CsSbO2(0 0 1) slab (C2/c), 7.1 Å thick film by GGA-PBEsol => IP 4.37 eV
MgZnO2 (R-3m), (10-10) surface, 4.4 Å film by LDA => IP 4.54 eV
B1 SrTe(1 1 0) slab, 4.7 Å thick film by GGA-PBEsol => IP 4.64 eV
cinnabar HgTe(10-10) slab, 17.8 Å thick film by BLYP => IP 4.76 eV; vs expt.: HgTe (F-43m): ionisation energy = 5.5 eV (photoelectric threshold)